At the r²SCAN+rVV10 level, HfTaTeSSe2 (Pm) (+2.4% biaxial strain in the (001) plane) shows a first-shell Ta bond distance (max.) of 2.809 Å and an out-of-plane strain normal to (001) of -1.289 %.
According to DFT (PBEsol), TaVO₅ (Pmc2₁) (under biaxial strain of +4.5% in the (001) plane) has a first-shell Ta bond distance (max.) of 2.045 Å and an out-of-plane strain normal to (001) of -3.192 %.